When an isolated pair of neutral Mo and Hf atoms (lowest electronic state found, classical scattering by the repulsive part of the potential, Mo striking Hf at rest, by laboratory energy) is calculated with scalar-relativistic r2SCAN (remark: not checked against measurements), the nuclear stopping power per unit atomic number density at 154 eV is 324 eV Å², the nuclear stopping power per unit atomic number density at 461 eV is 658 eV Å², the nuclear stopping power per unit atomic number density at 1538 eV is 1300 eV Å² and the nuclear stopping power per unit atomic number density at 4613 eV is 2200 eV Å².
We ran r2SCAN ΔSCF on r2SCAN+rVV10 geometries on a surface Si atom (bonded to 4 Ni and Si, and to Si of the adsorbate; 0.1 Å above the adsorbate-free surface's top heavy atom) beside reacted Si2Cl6 (split into Cl4Si2 (on Ni and Si) and 2 × Cl (on Si)) on NiSi(010) (clean surface, Pnma indexing, b = shortest axis) (coverage 0.89 per nm²) (remark: its lab check passed, but had no case like this; the thin slab distorts; the surface is metastable, as it has a lower form; other products may be lower) and found that its binding energy of the Si 2p3/2 photoemission line (zero at the Fermi level, calibrated using one measured line) is 98.97 eV, its ΔBE(Si 2p3/2) vs. the substrate peak is -0.59 eV, its ΔBE_initial(Si 2p3/2) vs. substrate peak is -0.58 eV and its final-state relaxation term in BE(Si 2p3/2) − BE(substrate Si 2p3/2) is -0.01 eV.
When CH₂CHCCH(ads) → CH₂CHCC(ads) + H(ads) on Si-terminated PtSi(011) (axes b < a < c) is calculated with rev-vdW-DF2, the carbon-hydrogen distance in the activated complex (bond being broken) is 1.61 Å, the ν_imag of the transition state (magnitude, slab frozen) is 1216 cm^-1, the transition-state net Bader charge of the adsorbate is -1.50 e and the ΔE_ZPE‡ for the forward reaction is -0.19 eV.
When gaseous Nb(NMe2)3⁺ (cation of: tris(dimethylamido)niobium) is calculated with ωB97M-V//ωB97X-D3(BJ), the lowest-energy spin multiplicity is 2.